Computed values

* AgAlO2 (space group P63/mmc), -1% biaxial strain in the (0001) plane: r²SCAN strain along the (0001) plane normal 0.265 %
* ordered InP<sub>0.5</sub>As<sub>0.5</sub> (space group P3m1, No. 156), +1.2% biaxial strain in the (0001) plane: r²SCAN strain along the (0001) plane normal -0.623 %
* HfZrNbTe<sub>6</sub> (space group P3m1, No. 156), -0.8% biaxial strain in the (0001) plane: r2SCAN+rVV10 strain along the (0001) plane normal 0.469 %
* ordered Hf<sub>0.5</sub>Zr<sub>0.5</sub>S<sub>2</sub> (space group P-3m1, No. 164), +0.75% biaxial strain in the (0001) plane: r2SCAN+D3(BJ) strain along the (0001) plane normal -0.336 %
* ordered Mg<sub>0.5</sub>Zn<sub>0.5</sub>Te (space group R3m, No. 160), -0.75% biaxial strain in the (0001) plane: r²SCAN strain along the (0001) plane normal 0.491 %
* ordered AlP<sub>0.6</sub>As<sub>0.4</sub> (space group R3m, No. 160), -1.2% biaxial strain in the (0001) plane: r²SCAN strain along the (0001) plane normal 0.606 %
* BeCd<sub>2</sub>ZnTe<sub>4</sub> (space group R3m, No. 160), +3% biaxial strain in the (0001) plane: HSE06 strain along the (0001) plane normal -1.830 %
* ordered Sc<sub>0.5</sub>Al<sub>0.5</sub>N (space group R-3m, No. 166), +1% biaxial strain in the (0001) plane: r²SCAN strain along the (0001) plane normal -0.317 %
* Al<sub>2</sub>NP (space group R3m, No. 160), -3.6% biaxial strain in the (0001) plane: r2SCAN+D3(BJ) strain along the (0001) plane normal 1.717 %
* In2AlP2As (space group P3m1), -1.5% biaxial strain in the (0001) plane: r²SCAN strain along the (0001) plane normal 0.838 %
* Cd4SSeTe2 (space group R3m), +1% biaxial strain in the (0001) plane: HSE06 strain along the (0001) plane normal -0.782 %
* YHBr<sub>2</sub> (space group P6<sub>3</sub>/mmc, No. 194), -1.2% biaxial strain in the (0001) plane: r2SCAN+D3(BJ) strain along the (0001) plane normal 0.537 %
* HgGa<sub>4</sub>P<sub>4</sub>Se (space group R3m, No. 160), +0.75% biaxial strain in the (0001) plane: HSE06 strain along the (0001) plane normal -0.346 %
* LaPtI (space group P-3m1, No. 164), +1.5% biaxial strain in the (0001) plane: HSE06+D3 strain along the (0001) plane normal -1.749 %
* ordered HgSi<sub>0.25</sub>Ge<sub>0.75</sub>Te (space group P3m1, No. 156), -1.5% biaxial strain in the (0001) plane: r²SCAN strain along the (0001) plane normal 2.023 %
* ScInSb2S6 (space group R3m), -1.5% biaxial strain in the (0001) plane: r2SCAN+rVV10 strain along the (0001) plane normal 1.201 %
* ordered Cd<sub>0.5</sub>Mg<sub>0.5</sub>S<sub>0.5</sub>Se<sub>0.5</sub> (space group R3m, No. 160), -1.5% biaxial strain in the (0001) plane: r²SCAN strain along the (0001) plane normal 1.245 %
* ordered In<sub>0.6</sub>Al<sub>0.4</sub>P<sub>0.2</sub>Sb<sub>0.8</sub> (space group R3m, No. 160), +3% biaxial strain in the (0001) plane: r²SCAN strain along the (0001) plane normal -1.555 %
* Al<sub>2</sub>BP<sub>2</sub>As (space group P3m1, No. 156), +0.5% biaxial strain in the (0001) plane: r²SCAN strain along the (0001) plane normal -0.212 %
* Lu<sub>2</sub>BiSbO<sub>6</sub> (space group R3, No. 146), -0.5% biaxial strain in the (0001) plane: GGA-PBEsol strain along the (0001) plane normal 0.105 %
* CoPdGe<sub>4</sub> (space group R-3m, No. 166), -2% biaxial strain in the (0001) plane: r²SCAN strain along the (0001) plane normal 3.885 %
* HgGa<sub>4</sub>P<sub>4</sub>Te (space group R3m, No. 160), -2.4% biaxial strain in the (0001) plane: r²SCAN strain along the (0001) plane normal 1.270 %
* ordered Sn<sub>0.0625</sub>Ge<sub>0.75</sub>Si<sub>0.1875</sub> (space group P3m1, No. 156), +1.5% biaxial strain in the (0001) plane: r²SCAN strain along the (0001) plane normal -0.437 %
* LiSc<sub>2</sub>NbO<sub>6</sub> (space group R3, No. 146), +1.5% biaxial strain in the (0001) plane: HSE06 strain along the (0001) plane normal -0.847 %